NaH₃PNO₃ (P6₃), Cd(Na), on 1 of 6 sublattice sites
functional: vdW-DF2
total magnetic moment per cell: 0.998 μ_B
largest atomic spin magnetic moment: 0.368 μ_B

CuInSn2 (P4/mmm), (110) surface, 11.3 Å film
functional: PBEsol
surface energy per unit area: 0.5 J m-2

Cu₇GaSi₂ (I4/mmm), (100) face, 7.9-Å-thick slab
functional: LDA
electronic DOS in a window of about ±0.2 eV centered on the Fermi energy: 0.338 states/eV per atom

NiAg2Cu5 (Pmmm)
functional: PBEsol
electronic DOS in a window of about ±0.4 eV centered on the Fermi energy: 0.443 states/eV per atom

Mg₂Ir₂Al (Immm), (010) face, 5.6-Å-thick slab
functional: HSE06
remark: doubtful: it includes the strain energy of another functional's geometry
surface energy per unit area: 2.1 J m-2

RbAlS₂ (C2/c)
functional: PBEsol+D3
formation energy per atom: -1.5 eV atom⁻¹

Nb₂Ir₂GaBi (I4̄2d)
functional: r2SCAN+rVV10
remark: doubtful
hole effective mass (harmonic mean over directions): 0.525 m₀

HgB2SnO6 (R-3)
functional: HSEsol
hole effective mass (harmonic mean over directions): 1.551 m₀